Calculated properties

r2SCAN on HSE06 geometries gives Ir on Hf's site in monoclinic HfO2 [P21/c] (charge -2, spin 1/2, about C1 symmetry, nucleus: Hf with 7 O at 2.04 to 2.21 Å, 3.56 Å from the atom with the most spin) (remark: this charge is never the stable one) a Voronoi atomic spin population ρ of 0.001 electrons.

hybrid DFT (HSE06) gives the Cl–Al complex (ClC–AlSi) in 4H-SiC [P6_3mc] (4H polytype, charge -1, spin 1/2, on the hexagonal site of C and the quasi-cubic site of Si, about C1 symmetry, nucleus: Si with 4 C at 1.88 to 1.90 Å and 1 Si at 2.63 Å, 2.63 Å from the atom with the most spin) a Voronoi atomic spin population ρ of 0.058 electrons, a l = 0 projected spin population in the atom's PAW sphere of 0.002 electrons, a PAW-sphere p spin population of the atom of 0.002 electrons and an integrated d spin density inside the atomic PAW sphere of 0.015 electrons.